Simulation summary

Compound & System & Method & Remark & Result \\
\hline
hafnium-alloyed rutile TiO$_{2}$ containing 4 Hf in place of Ti per 8 formula units & single-domain Cm phase at 0 K, one quasirandom cell, lattice parameters fixed at their stress-free values, ideal rutile frame with a ≤ b & r²SCAN+rVV10 with PBEsol's Born charges and ε∞ & this method missed its lab check; the cell is polar, so this may be a frozen ferroelectric's response; undoped rutile TiO2 comes out much too soft & Tr(ε$_{static}$)/3 68.5; static relative permittivity along the a axis 51.9; b-axis static dielectric constant 51.9; c-axis static dielectric constant 102 \\
t-phase ZrO$_{2}$ (space group P42/nmc) with 25 cation% Ce & zero stress, one Zr$_{24}$Ce$_{8}$O$_{64}$ special quasirandom structure (SQS) & PBEsol & the same calculation in r2SCAN+rVV10 missed its lab check & mean static relative permittivity at constant strain 45.6; smallest principal component of the clamped static dielectric tensor 25.9; intermediate principal static dielectric constant (strain-clamped) 51.8; largest principal static ε$_{r}$ at constant strain 59.2 \\
Co-doped, O-deficient tetragonal ZrO$_{2}$ (P42/nmc) with Co on 6.25% of cation sites and compensating vacancies on 3.12% of O sites & zero stress, one Zr$_{30}$Co$_{2}$O$_{62}$ special quasirandom structure (SQS) & r2SCAN & the same calculation in r2SCAN+rVV10 missed its lab check & mean static relative permittivity at constant strain 43.5; smallest principal component of the clamped static dielectric tensor 20.4; intermediate principal static dielectric constant (strain-clamped) 49.8; largest principal static ε$_{r}$ at constant strain 60.3 \\
perovskite-type SrTiO$_{3}$ in which tin replaces 2 of the titanium atoms in 8 formula units & one quasi-random cell, stress-free, space group Cmc21, pseudocubic axes a ≤ b ≤ c, single domain at 0 K and fixed strain & LDA & the same calculation in r2SCAN+rVV10 missed its lab check; functionals disagree over twofold along one direction; the cell is polar, so this may be a frozen ferroelectric's response; omits the quantum motion that keeps real SrTiO3 non-polar & Tr(ε$_{static}$)/3 168; static relative permittivity along the a axis 95.3; b-axis static dielectric constant 205; c-axis static dielectric constant 205 \\
perovskite-type CaTiO$_{3}$ in which hafnium replaces 6 of the titanium atoms in 8 formula units & one SQS supercell relaxed to zero stress, P1 symmetry, a$_{pc}$ ≤ b$_{pc}$ ≤ c$_{pc}$, monodomain, fixed-strain response at T = 0 K & LDA & the same calculation in r2SCAN+rVV10 missed its lab check; the cell is polar, so this may be a frozen ferroelectric's response; r2SCAN+rVV10 overestimates undoped CaTiO3's permittivity & Tr(ε$_{static}$)/3 37.6; static relative permittivity along the a axis 52.6; b-axis static dielectric constant 33.8; c-axis static dielectric constant 26.3 \\
polar orthorhombic (Pca21) HfO2 with Lu on 18.8% of the cation sites and compensating vacancies on 4.69% of the O sites & stress-free, one quasi-random Hf26Lu6O61 cell & r²SCAN+rVV10 & the polar phase is strongly distorted; a more distorted form of the stress-free polar phase is lower & mean static relative permittivity at constant strain 23.8; static dielectric tensor component ε$_{11}$ at fixed strain, with 1 along the long axis a 20.1; κ along b (static, fixed strain) 23.9; static relative permittivity ε$_{r}$ along the polar c-axis at constant strain 27.4 \\
polar orthorhombic HfO$_{2}$ (space group Pca2₁) & fully relaxed cell & r²SCAN+rVV10 & - & mean static relative permittivity at constant strain 20.9; static dielectric tensor component ε$_{11}$ at fixed strain, with 1 along the long axis a 18.7; κ along b (static, fixed strain) 22.8; static relative permittivity ε$_{r}$ along the polar c-axis at constant strain 21.3 \\
P42/nmc tetragonal ZrO$_{2}$ containing 12.5% yttrium and 12.5% niobium on the metal sites & zero stress, one Zr$_{24}$Y$_{4}$Nb$_{4}$O$_{64}$ special quasirandom structure (SQS) & LDA & the same calculation in r2SCAN+rVV10 missed its lab check & mean static relative permittivity at constant strain 36.0; smallest principal component of the clamped static dielectric tensor 25.4; intermediate principal static dielectric constant (strain-clamped) 37.2; largest principal static ε$_{r}$ at constant strain 45.4 \\
monoclinic P21/c Hf$_{0.5}$Zr$_{0.5}$O$_{2}$ with 3.12% cation-site Ba doping and 1.56% of O sites vacant for charge compensation & lattice-matched to the polar phase's (111) plane under 0% biaxial strain, own minimum-energy orientation, cation disorder from a single Zr$_{16}$Hf$_{15}$BaO$_{63}$ SQS & LDA & not checked against measurements; linear only in small fields & mean static relative permittivity at constant strain 25.6; strain-clamped static permittivity along the film normal, long axis at ~55° and twofold axis at ~55° to the normal, normal within its acute angle 24.4; smallest principal component of the clamped static dielectric tensor 17.3; intermediate principal static dielectric constant (strain-clamped) 23.6; largest principal static ε$_{r}$ at constant strain 35.9 \\
Gd-Nb co-doped m-ZrO$_{2}$ (P21/c), 3.12 cat% Gd and 3.12 cat% Nb & zero stress, one Zr$_{30}$GdNbO$_{64}$ special quasirandom structure (SQS) & r2SCAN & - & mean static relative permittivity at constant strain 20.6; smallest principal component of the clamped static dielectric tensor 16.8; intermediate principal static dielectric constant (strain-clamped) 21.6; largest principal static ε$_{r}$ at constant strain 23.4 \\
Gd-doped, O-deficient tetragonal Hf$_{0.25}$Zr$_{0.75}$O$_{2}$ (P42/nmc) with Gd on 12.5% of cation sites and compensating vacancies on 3.12% of O sites & zero stress, one Zr$_{21}$Hf$_{7}$Gd$_{4}$O$_{62}$ special quasirandom structure (SQS) & HSE06 & the same calculation in r2SCAN+rVV10 missed its lab check; the tetragonal cell is distorted, and is tetragonal only on average & mean static relative permittivity at constant strain 36.1; smallest principal component of the clamped static dielectric tensor 27.8; intermediate principal static dielectric constant (strain-clamped) 35.1; largest principal static ε$_{r}$ at constant strain 45.3 \\
Y,F-codoped t-ZrO$_{2}$ (P42/nmc) with 6.25% Y on the cation sublattice and 3.12% F on the anion sublattice & zero stress, one Zr$_{30}$Y$_{2}$O$_{62}$F$_{2}$ special quasirandom structure (SQS) & r2SCAN & the same calculation in r2SCAN+rVV10 missed its lab check & mean static relative permittivity at constant strain 57.4; smallest principal component of the clamped static dielectric tensor 18.8; intermediate principal static dielectric constant (strain-clamped) 73.3; largest principal static ε$_{r}$ at constant strain 80.1 \\
P42/nmc tetragonal Hf$_{0.5}$Zr$_{0.5}$O$_{2}$ containing 12.5% lanthanum and 6.25% tungsten on the metal sites & zero stress, one Hf$_{13}$Zr$_{13}$La$_{4}$W$_{2}$O$_{64}$ special quasirandom structure (SQS) & PBEsol & the same calculation in r2SCAN+rVV10 missed its lab check; the tetragonal cell is distorted, and is tetragonal only on average & mean static relative permittivity at constant strain 36.0; smallest principal component of the clamped static dielectric tensor 23.7; intermediate principal static dielectric constant (strain-clamped) 35.8; largest principal static ε$_{r}$ at constant strain 48.5 \\
phosphorus-doped tetragonal HfO$_{2}$ (P42/nmc), 12.5% of cation sites occupied by P, with compensating vacancies on 3.12% of cation sites & zero stress, one Hf$_{27}$P$_{4}$O$_{64}$ special quasirandom structure (SQS) & LDA & the same calculation in r2SCAN+rVV10 missed its lab check; the tetragonal cell is distorted, and is tetragonal only on average & mean static relative permittivity at constant strain 26.4; smallest principal component of the clamped static dielectric tensor 18.1; intermediate principal static dielectric constant (strain-clamped) 28.9; largest principal static ε$_{r}$ at constant strain 32.4 \\
La-Ta co-doped m-ZrO$_{2}$ (P21/c), 6.25 cat% La and 6.25 cat% Ta & zero stress, one Zr$_{28}$La$_{2}$Ta$_{2}$O$_{64}$ special quasirandom structure (SQS) & PBEsol & - & mean static relative permittivity at constant strain 22.1; smallest principal component of the clamped static dielectric tensor 17.8; intermediate principal static dielectric constant (strain-clamped) 23.2; largest principal static ε$_{r}$ at constant strain 25.4 \\
monoclinic (P21/c) Hf0.5Zr0.5O2 with Mg on 3.12% of the cation sites and compensating vacancies on 1.56% of the O sites & clamped to the polar phase's (001) plane at -3% biaxial strain, in its own lowest orientation, one quasi-random Zr16Hf15MgO63 cell & r²SCAN+rVV10 & not checked against measurements & mean static relative permittivity at constant strain 17.1; static ε$_{zz}$ at fixed strain, z along the film normal, the long axis along z and the twofold axis normal to z 15.0; average ion-clamped dielectric constant ε$_{∞}$ 4.71; smallest principal component of the clamped static dielectric tensor 14.6; intermediate principal static dielectric constant (strain-clamped) 17.8; largest principal static ε$_{r}$ at constant strain 18.9 \\
ZrO$_{2}$ with the monoclinic P21/c crystal structure & 0% biaxial strain relative to the polar phase's (111) plane, lowest-energy orientation for this phase & r2SCAN & not checked against measurements; the monoclinic phase is strongly distorted & mean static relative permittivity at constant strain 26.8; strain-clamped static permittivity along the film normal, long axis at ~55° and twofold axis at ~55° to the normal, normal within its acute angle 22.9; average ion-clamped dielectric constant ε$_{∞}$ 4.85; smallest principal component of the clamped static dielectric tensor 17.2; intermediate principal static dielectric constant (strain-clamped) 25.3; largest principal static ε$_{r}$ at constant strain 37.9 \\
polar orthorhombic (Pca21) Hf$_{0.5}$Zr$_{0.5}$O$_{2}$ with Gd on 6.25% of the cation sites and compensating vacancies on 1.56% of the O sites & (111) film, in-plane biaxial strain -2%, a single quasi-random Hf$_{15}$Zr$_{15}$Gd$_{2}$O$_{63}$ configuration & PBEsol & not checked against measurements & mean static relative permittivity at constant strain 23.6; ε$_{⊥}$ (static, normal to the film plane, fixed strain) 24.4; average ion-clamped dielectric constant ε$_{∞}$ 5.27; static dielectric tensor component ε$_{11}$ at fixed strain, with 1 along the long axis a 20.3; κ along b (static, fixed strain) 24.8; static relative permittivity ε$_{r}$ along the polar c-axis at constant strain 25.6 \\
polar orthorhombic (Pca21) Hf0.5Zr0.5O2 with Ni on 6.25% of the cation sites and compensating vacancies on 3.12% of the O sites & stress-free, one quasi-random Hf15Zr15Ni2O62 cell & HSE06 & - & mean static relative permittivity at constant strain 22.5; static dielectric tensor component ε$_{11}$ at fixed strain, with 1 along the long axis a 19.3; κ along b (static, fixed strain) 23.3; static relative permittivity ε$_{r}$ along the polar c-axis at constant strain 24.9 \\
monoclinic P21/c Hf$_{0.5}$Zr$_{0.5}$O$_{2}$ with 6.25% cation-site Ga doping and 1.56% of O sites vacant for charge compensation & lattice-matched to the polar phase's (111) plane under -2% biaxial strain, own minimum-energy orientation, cation disorder from a single Hf$_{15}$Zr$_{15}$Ga$_{2}$O$_{63}$ SQS & PBEsol & not checked against measurements; the monoclinic phase is strongly distorted & mean static relative permittivity at constant strain 22.2; strain-clamped static permittivity along the film normal, long axis at ~55° and twofold axis at ~55° to the normal, normal within its acute angle 20.3; average ion-clamped dielectric constant ε$_{∞}$ 5.07; smallest principal component of the clamped static dielectric tensor 16.6; intermediate principal static dielectric constant (strain-clamped) 21.7; largest principal static ε$_{r}$ at constant strain 28.2 \\
HfO$_{2}$ (polar orthorhombic, Pca2_1) co-doped with La on 3.12% and Al on 3.12% of cation sites, with charge-compensating vacancies on 1.56% of the O sublattice & zero stress, one Hf$_{30}$LaAlO$_{63}$ special quasirandom structure (SQS) & PBEsol & - & mean static relative permittivity at constant strain 22.6; static dielectric tensor component ε$_{11}$ at fixed strain, with 1 along the long axis a 20.7; κ along b (static, fixed strain) 23.8; static relative permittivity ε$_{r}$ along the polar c-axis at constant strain 23.3 \\
rock-salt MgO with 6 Be for Mg in 16 formula units & one quasi-random cell, stress-free, space group P1, pseudocubic axes a ≤ b ≤ c, single domain at 0 K and fixed strain & LDA & the same calculation in r2SCAN+rVV10 missed its lab check; the rock-salt cell is probably only metastable; the rock-salt cell is far from its ideal form; r2SCAN+rVV10 misses the rise in permittivity seen in real (Be,Mg)O films & Tr(ε$_{static}$)/3 11.0; static relative permittivity along the a axis 13.8; b-axis static dielectric constant 9.18; c-axis static dielectric constant 10.2 \\
zirconium-alloyed rutile TiO$_{2}$ containing 1 Zr in place of Ti per 8 formula units & stress-free, space group C2/m, the ideal rutile cell's axes a ≤ b, single domain at 0 K and fixed strain & r²SCAN+rVV10 with PBEsol's Born charges and ε∞ & this method missed its lab check; undoped rutile TiO2 comes out much too soft & Tr(ε$_{static}$)/3 190; static relative permittivity along the a axis 162; b-axis static dielectric constant 162; c-axis static dielectric constant 245 \\
perovskite (BaTiO$_{3}$)_8 cell with Mg occupying 1 and Ta occupying 2 of the Ti positions & minimum-energy arrangement among those tried, cell and ions relaxed to zero stress, Cm, pseudocubic directions a ≤ b ≤ c, single-domain state, fixed cell, 0 K & LDA & the same calculation in r2SCAN+rVV10 missed its lab check; the cell is polar, so this may be a frozen ferroelectric's response & Tr(ε$_{static}$)/3 71.6; static relative permittivity along the a axis 76.9; b-axis static dielectric constant 76.9; c-axis static dielectric constant 61.0 \\
rutile TiO2 with 1 Ge for Ti in 8 formula units & (001) film at -2% biaxial strain, space group C2/m, the ideal rutile cell's axes a ≤ b, single domain at 0 K and fixed strain & LDA & the same calculation in r2SCAN+rVV10 missed its lab check; undoped rutile TiO2 comes out much too soft & Tr(ε$_{static}$)/3 139; static ε$_{r}$ perpendicular to the film surface 127; static relative permittivity along the a axis 144; b-axis static dielectric constant 144; c-axis static dielectric constant 127 \\
perovskite-type BaSnO$_{3}$ & (001) film at +1% biaxial strain, space group Fmmm, pseudocubic axes a ≤ b, single domain at 0 K and fixed strain & PBEsol & not checked against measurements; its symmetry isn't settled; the gap is narrow, which makes responses unsure & Tr(ε$_{static}$)/3 22.2; static ε$_{r}$ perpendicular to the film surface 20.4; static relative permittivity along the a axis 22.6; b-axis static dielectric constant 23.6; c-axis static dielectric constant 20.4 \\
polar orthorhombic (Pca21) HfO$_{2}$ with Ba on 3.12% of the cation sites and compensating vacancies on 1.56% of the O sites & zero stress, one Hf$_{31}$BaO$_{63}$ special quasirandom structure (SQS) & LDA & - & mean static relative permittivity at constant strain 21.4; static dielectric tensor component ε$_{11}$ at fixed strain, with 1 along the long axis a 19.4; κ along b (static, fixed strain) 22.9; static relative permittivity ε$_{r}$ along the polar c-axis at constant strain 21.9 \\
(001)-oriented SrTiO$_{3}$/LaAlO$_{3}$ perovskite superlattice & 1 and 1 cation planes in turn, stress-free, space group P4bm, pseudocubic axes a ≤ b, single domain at 0 K and fixed strain & PBEsol & the same calculation in r2SCAN+rVV10 missed its lab check; omits the quantum motion that keeps real SrTiO3 non-polar & Tr(ε$_{static}$)/3 63.6; static dielectric constant along the stacking direction 28.2; static relative permittivity along the a axis 81.3; b-axis static dielectric constant 81.3; c-axis static dielectric constant 28.2 \\
monoclinic P21/c HfO$_{2}$ with 6.25% cation-site Mn doping and 3.12% of O sites vacant for charge compensation & zero stress, one Hf$_{30}$Mn$_{2}$O$_{62}$ special quasirandom structure (SQS) & LDA & - & mean static relative permittivity at constant strain 17.1; smallest principal component of the clamped static dielectric tensor 14.7; intermediate principal static dielectric constant (strain-clamped) 17.8; largest principal static ε$_{r}$ at constant strain 18.8 \\
perovskite-type GdScO$_{3}$ & (001) film coherently strained by -2% in plane, P21/m, pseudocubic frame with a ≤ b, monodomain at 0 K and fixed strain & PBEsol & not checked against measurements & Tr(ε$_{static}$)/3 26.0; static ε$_{r}$ perpendicular to the film surface 28.6; static relative permittivity along the a axis 21.1; b-axis static dielectric constant 28.3; c-axis static dielectric constant 28.5 \\
polar orthorhombic HfO$_{2}$ (space group 29) with a cation-site Ce fraction of 6.25% & (111) film, in-plane biaxial strain -3%, a single quasi-random Hf$_{30}$Ce$_{2}$O$_{64}$ configuration & r²SCAN+rVV10 & not checked against measurements & mean static relative permittivity at constant strain 21.2; ε$_{⊥}$ (static, normal to the film plane, fixed strain) 23.1; average ion-clamped dielectric constant ε$_{∞}$ 4.90; static dielectric tensor component ε$_{11}$ at fixed strain, with 1 along the long axis a 18.5; κ along b (static, fixed strain) 22.1; static relative permittivity ε$_{r}$ along the polar c-axis at constant strain 22.8 \\
rutile TiO2 with 2 Al for Ti and 1 O vacancy in 16 formula units & lowest arrangement found, (110) film at +2% biaxial strain, space group Cm, the ideal rutile cell's axes a ≤ b, single domain at 0 K and fixed strain & r²SCAN+rVV10 with PBEsol's Born charges and ε∞ & this method missed its lab check; the rutile cell can't hold a distortion that may lower it; for one orientation of the dopants; the cell is polar, so this may be a frozen ferroelectric's response; undoped rutile TiO2 comes out much too soft & Tr(ε$_{static}$)/3 185; static ε$_{r}$ perpendicular to the film surface 51.8; static relative permittivity along the a axis 177; b-axis static dielectric constant 177; c-axis static dielectric constant 200 \\